DFT results

ScCuAl4 (space group Cmcm); r²SCAN; mean Sc Bader volume: 12.3 Å³; mean Cu Bader volume: 26.8 Å³; mean Al Bader volume: 14.9 Å³
UCo (space group I213); r²SCAN; mean U Bader volume: 17.9 Å³; mean Co Bader volume: 12.7 Å³
Ba10N5IBr4 (space group R-3m); r²SCAN+rVV10; mean Ba Bader volume: 27.7 Å³; mean N Bader volume: 21.8 Å³; mean I Bader volume: 45.5 Å³; mean Br Bader volume: 38.3 Å³
ErCo9Si2 (space group I41/amd); r²SCAN; mean Er Bader volume: 14.4 Å³; mean Co Bader volume: 11.9 Å³; mean Si Bader volume: 11.4 Å³
CuAg2Zn3 (space group C2/m); r²SCAN; mean Cu Bader volume: 13.3 Å³; mean Ag Bader volume: 16.9 Å³; mean Zn Bader volume: 13.7 Å³
KNa(O2)2 (space group P2/c); r²SCAN; mean K Bader volume: 18.9 Å³; mean Na Bader volume: 8.6 Å³; mean O Bader volume: 16.2 Å³
CaGa2Se2S2 (space group Cccm); r²SCAN; mean Ca Bader volume: 14.9 Å³; mean Ga Bader volume: 12.6 Å³; mean Se Bader volume: 32.5 Å³; mean S Bader volume: 30.2 Å³
Ti5Al2Sb (space group I4/mcm); r²SCAN; mean Ti Bader volume: 13.7 Å³; mean Al Bader volume: 20.9 Å³; mean Sb Bader volume: 29.0 Å³
MgAuAs (space group F-43m); r²SCAN; mean Mg Bader volume: 6.2 Å³; mean Au Bader volume: 28.2 Å³; mean As Bader volume: 25.8 Å³
Nb4MoSn2Si (space group I4/mcm); r²SCAN; mean Nb Bader volume: 16.1 Å³; mean Mo Bader volume: 17.9 Å³; mean Sn Bader volume: 21.6 Å³; mean Si Bader volume: 16.5 Å³
Ra2YMoO6 (space group Immm); r²SCAN+U; mean Ra Bader volume: 25.2 Å³; mean Y Bader volume: 12.0 Å³; mean Mo Bader volume: 9.2 Å³; mean O Bader volume: 13.6 Å³
SrPt2SbAs (space group P4/nmm); r²SCAN; mean Sr Bader volume: 18.5 Å³; mean Pt Bader volume: 24.1 Å³; mean Sb Bader volume: 22.8 Å³; mean As Bader volume: 19.1 Å³
W5MnIr6 (space group Immm); r²SCAN; mean W Bader volume: 13.1 Å³; mean Mn Bader volume: 9.9 Å³; mean Ir Bader volume: 16.9 Å³
LaGeO3Cl (space group C2/m); r²SCAN; mean La Bader volume: 19.4 Å³; mean Ge Bader volume: 6.5 Å³; mean O Bader volume: 13.7 Å³; mean Cl Bader volume: 29.9 Å³
La2MgPd4Zn3 (space group P-4m2); r²SCAN; mean La Bader volume: 22.6 Å³; mean Mg Bader volume: 6.8 Å³; mean Pd Bader volume: 24.2 Å³; mean Zn Bader volume: 16.1 Å³
CaAl4S7 (space group Pmn21); r²SCAN; mean Ca Bader volume: 17.6 Å³; mean Al Bader volume: 5.1 Å³; mean S Bader volume: 34.1 Å³
HfMoCo4 (space group F-43m); r²SCAN; mean Hf Bader volume: 12.8 Å³; mean Mo Bader volume: 16.5 Å³; mean Co Bader volume: 12.3 Å³
TaCrAlC (space group P63mc); r²SCAN; mean Ta Bader volume: 14.9 Å³; mean Cr Bader volume: 11.0 Å³; mean Al Bader volume: 16.3 Å³; mean C Bader volume: 10.4 Å³
C8H6Br2CuN2 (space group C2/m); r²SCAN+rVV10; mean Cu Bader volume: 11.8 Å³; mean C Bader volume: 9.8 Å³; mean N Bader volume: 12.2 Å³; mean H Bader volume: 5.5 Å³; mean Br Bader volume: 35.2 Å³
KTiIO6 (space group P312); r²SCAN; mean K Bader volume: 20.7 Å³; mean Ti Bader volume: 7.0 Å³; mean I Bader volume: 8.6 Å³; mean O Bader volume: 16.2 Å³
Nb6Cr5Al (space group Immm); r²SCAN; mean Nb Bader volume: 16.1 Å³; mean Cr Bader volume: 14.1 Å³; mean Al Bader volume: 14.0 Å³
ScMg8Au6 (space group R-3); r²SCAN; mean Sc Bader volume: 11.8 Å³; mean Mg Bader volume: 6.9 Å³; mean Au Bader volume: 39.2 Å³
Ba2Sr2Pt (space group P4/mmm); r²SCAN; mean Ba Bader volume: 40.3 Å³; mean Sr Bader volume: 57.5 Å³; mean Pt Bader volume: 48.2 Å³
TcOF2 (space group Pnna); r²SCAN; mean Tc Bader volume: 11.1 Å³; mean O Bader volume: 15.0 Å³; mean F Bader volume: 14.8 Å³